Computed values

- CH₃OH* on Ir(211) with C5H5 preadsorbed at 1.6 nm⁻², A = 1.82 nm²: optB88-vdW//rev-vdW-DF2 (remark: the same calculation in rev-vdW-DF2 missed its lab check on clean surfaces; the clean surface's cell may differ in width) change in adsorbate binding energy from the clean surface (positive = weakened, negative = strengthened) 0.11 eV
- NH₂NH* on Rh(211) at an acac precoverage of 1.7 nm⁻², 1.78 nm² cell, acac: acetylacetonate: rev-vdW-DF2 (remark: this method missed its lab check on clean surfaces; the clean surface was searched harder than the layer; the clean surface's cell may differ in width) change in adsorbate binding energy from the clean surface (positive = weakened, negative = strengthened) 0.16 eV
- CH₂OH* on dmpd-precovered Ru(0001) (1.3 dmpd/nm²), 1.59 nm² cell, dmpd: 2,4-dimethylpentadienyl: RPBE//rev-vdW-DF2 (remark: the same calculation in rev-vdW-DF2 missed its lab check on clean surfaces; the clean surface's cell may differ in width) change in adsorbate binding energy from the clean surface (positive = weakened, negative = strengthened) 0.10 eV
- AlI3 adsorbed on Al-terminated θ-CuAl2(001) precovered with 6.8 I per nm², 1.46 nm² cell: r²SCAN+rVV10//rev-vdW-DF2 (remark: the same calculation in rev-vdW-DF2 missed its lab check on clean surfaces; the surface itself rearranges; an adsorbed state may be short-lived; it binds differently on the clean surface) change in adsorbate binding energy from the clean surface (positive = weakened, negative = strengthened) 1.58 eV